Computed values

I4/mmm WSi2(101) on Pna21 ZnGeN2(100) by r2SCAN+rVV10 => shortest interatomic distance across the interface 1.77 angstrom, interface dipole potential 0.494 eV
VRh3(100)/strontium pyrotantalate (010) junction by r2SCAN+rVV10 => shortest interatomic distance across the interface 1.93 angstrom, interface dipole potential 1.75 eV
Fm-3m Co2MnGe(110) on F-43m GaAs(110) by r2SCAN+rVV10 => shortest interatomic distance across the interface 2.30 angstrom, interface dipole potential 0.570 eV
HoRh(110)/HfGeTe4(010) junction by r2SCAN+rVV10 => shortest interatomic distance across the interface 2.56 angstrom, interface dipole potential -0.543 eV
Fm-3m Au(100) on P-4m2 InGaP2(100) [zincblende (110)], fit 3 by r2SCAN+rVV10 => shortest interatomic distance across the interface 2.37 angstrom, interface dipole potential 0.477 eV
Fm-3m Au(100) on I-42m Cu2CdGeSe4(001) by r2SCAN+rVV10 => shortest interatomic distance across the interface 2.66 angstrom, interface dipole potential 0.566 eV
Ag3Sn(100)/MgRh2O4(111) junction by r2SCAN+rVV10 => shortest interatomic distance across the interface 2.11 angstrom, interface dipole potential 1.11 eV
MgBe2N2(0001)/silicon(111) junction by r2SCAN+rVV10 => shortest interatomic distance across the interface 1.81 angstrom
CoGa(111)/aluminum arsenide (111)A junction, fit 2 by r2SCAN+rVV10 => shortest interatomic distance across the interface 2.21 angstrom, interface dipole potential 0.596 eV
Pm-3m ThTe(100) on Cmc21 Ca3Ti2O7(100) by r2SCAN+rVV10 => shortest interatomic distance across the interface 2.17 angstrom, interface dipole potential 2.50 eV
Im-3m Mo(100) on Pm-3m Na3OCl(100) by r2SCAN+rVV10 => shortest interatomic distance across the interface 2.01 angstrom, interface dipole potential 2.37 eV
titanium disilicide (010) [Fddd]/Ba5Nb4O15(0001) junction by r2SCAN+rVV10 => shortest interatomic distance across the interface 1.69 angstrom, interface dipole potential 2.30 eV
pentamolybdenum trisilicide (101)/orthorhombic bismuth vanadate (010) junction by r2SCAN+rVV10 => shortest interatomic distance across the interface 2.00 angstrom, interface dipole potential -0.522 eV
α-W(110)/Ca3SnO(110) junction by r2SCAN+rVV10 => shortest interatomic distance across the interface 2.80 angstrom, interface dipole potential 2.82 eV
calcium(100)/yttrium orthosilicate (11-1) junction by r2SCAN+rVV10 => shortest interatomic distance across the interface 2.16 angstrom, interface dipole potential 1.32 eV
hafnium disilicide (021)/lead sulfide (111) junction, fit 2 by r2SCAN+rVV10 => shortest interatomic distance across the interface 2.93 angstrom, interface dipole potential 0.913 eV